[GGA-PBEsol] In4P3As, (11-20) film, about 10 Å thick ({110} on the underlying cubic axes), with N for the outermost As: mean nearest-neighbor separation = 2.465 angstrom, vertical height h between the lowest and highest atoms = 8.736 angstrom, distance from a substituent to the closest unsubstituted atom of the slab = 2.090 angstrom
[HSE] KPbP(11-20) slab (space group P6_3mc), 4.1 Å thick film: mean nearest-neighbor separation = 2.745 angstrom, height difference between the highest and lowest nuclei in the film = 2.823 angstrom, closest atom–atom distance = 2.553 angstrom